DFT results

Li3Ca2MgAs3 [R3m] / at 0 K, r2SCAN+rVV10 / max. clamped EO coefficient r_ij: 3.49 pm/V / clamped Pockels figure of merit n³r maximised over direction: 81.4 pm/V / maximum clamped EO figure of merit n³r/ε_r (ε_r in the field direction): 3.70 pm/V
TaMoTe4 [Pm] / r2SCAN+rVV10 / average volume per atom: 26.1 Å3/atom
2H-copper scandium oxide / r2SCAN+rVV10 / density: 4.63 g/cc / formation energy with respect to competing phases: 21 meV/atom / E_coh: 6.13 eV/atom
B2C2Ti3 [R-3m] / r2SCAN meta-GGA / transport spin polarization (negative if minority spins dominate): 0.0 %